DFT results

With DFT-r2SCAN, we obtain for Mg₅O₄Te (Cmcm) a bulk modulus B of 40 GPa.

Calculations on ThMg₇B₁₆ (P6/mmm) with DFT-r2SCAN yield a bulk modulus B of 152 GPa.

Calculations on Sc₅Rh₂ (C2/c) with DFT-r2SCAN yield a bulk modulus B of 83 GPa.

Calculations on Hf₂Zr₄Pb₂SnC₄ (P-6m2) with DFT-r2SCAN yield a bulk modulus B of 116 GPa.